Formula; Space group; Case; Method; Median group velocity of heat-carrying phonons along the direction of lowest thermal conductivity [km s⁻¹]; Median τph (heat carriers, lowest-κ direction) [ps]
AgPdF₃; P2₁/m; 300 K; r²SCAN; 1.0; 3.3